{"formula": "TiVS2Te2", "sg": "P-6m2", "xc": "hybrid DFT (HSE06)", "net magnetic moment [μB/atom]": 0.2}
{"formula": "Ba2SrMn2O8", "sg": "R-3m", "case": "+1.5% biaxial strain in the (0001) plane", "xc": "TASK", "net magnetic moment [μB/atom]": 0.3}
{"formula": "spinel Ni2GeO4", "case": "12 GPa", "xc": "HSE12s", "net magnetic moment [μB/atom]": 0.6}
{"formula": "VPt3", "sg": "Pm-3m", "case": "+1.5% uniaxial strain along [001]", "xc": "r2SCAN+SOC", "remark": "doubtful", "net magnetic moment [μB/atom]": 0.3, "measured": "unstrained VPt3 (Cu3Au type, Pm-3m): saturation moment per atom 0.0253 μB (atomically ordered)"}
{"formula": "Fe3RuPt4", "sg": "I4/mmm", "xc": "DFT (r2SCAN)", "remark": "not the ground state", "net magnetic moment [μB/atom]": 1.5}
{"formula": "Gd3ZrO", "sg": "P-4m2", "case": "uniaxial strain ∥ [001]: -1.5%", "xc": "DFT (r2SCAN)", "net magnetic moment [μB/atom]": 0.0}
{"formula": "K2CoF2Br2", "sg": "C2/m", "xc": "TPSSh", "net magnetic moment [μB/atom]": 0.4}
{"formula": "Mn2NiMoO6", "sg": "R3", "xc": "r2SCAN-L", "remark": "doubtful", "net magnetic moment [μB/atom]": 0.7}
{"formula": "MnPt2Ni2", "sg": "C2/m", "xc": "DFT (r2SCAN)", "remark": "not the ground state", "net magnetic moment [μB/atom]": 1.2}
{"formula": "Co8B3C", "sg": "P422", "xc": "DFT (LDA)", "net magnetic moment [μB/atom]": 0.5}
{"formula": "HfNiRhIn", "sg": "F-43m", "case": "at the lattice parameters of HfRuRhIn", "xc": "DFT (LDA)", "net magnetic moment [μB/atom]": 0.0}
{"formula": "CuSiO3", "sg": "Pmma", "case": "uniaxial strain ∥ [010]: -1.5%", "xc": "rev-vdW-DF2+U", "remark": "not the ground state", "net magnetic moment [μB/atom]": 0.2}
{"formula": "CoAg5", "sg": "Cmmm", "case": "at the lattice parameters of PtAg5", "xc": "DFT (r2SCAN)", "net magnetic moment [μB/atom]": 0.3}
{"formula": "PtMnTe4", "sg": "P2/m", "xc": "DFT (r2SCAN)", "remark": "not the ground state", "net magnetic moment [μB/atom]": 0.6}
{"formula": "MnFe2Pt", "sg": "I4/mmm", "case": "at the lattice parameters of MnFe2Ni", "xc": "OFR2", "remark": "doubtful", "net magnetic moment [μB/atom]": 0.5}
{"formula": "CuCrO2", "sg": "Cmcm", "case": "6 GPa", "xc": "TASK", "net magnetic moment [μB/atom]": 0.0}
{"formula": "Cu3Au-type NiPt3", "xc": "hybrid DFT (HSE06)", "remark": "doubtful: the run may have ended in a false, metastable or unconverged electronic or spin state", "net magnetic moment [μB/atom]": 0.7}
{"formula": "L21 GdPd2In", "case": "-1% (001) biaxial strain", "xc": "WC", "net magnetic moment [μB/atom]": 1.8}
{"formula": "MnRh2Al", "sg": "Fm-3m", "xc": "hybrid DFT (HSE06)", "net magnetic moment [μB/atom]": 1.2}
{"formula": "CoNi3Ag2", "sg": "P2/m", "xc": "DFT (r2SCAN)", "net magnetic moment [μB/atom]": 0.6}
{"formula": "Hf2VSSe5", "sg": "P3m1", "case": "at the lattice parameters of Hf2SnSSe5", "xc": "r2SCAN+rVV10", "net magnetic moment [μB/atom]": 0.1}
{"formula": "Fe3Cd", "sg": "Cmmm", "xc": "DFT-PBEsol", "remark": "doubtful: a reported test of magnetic order or of stability may not show what is said of it", "net magnetic moment [μB/atom]": 1.8}
{"formula": "Sc3CoIn2", "sg": "P4/mmm", "case": "+2.4% (110) biaxial strain", "xc": "DFT (LDA)", "net magnetic moment [μB/atom]": 0.0}
{"formula": "HfFe4Pd", "sg": "F-43m", "case": "shear strain of +6.75% between the [110] and [001] directions", "xc": "hybrid DFT (HSE06)", "net magnetic moment [μB/atom]": 1.7}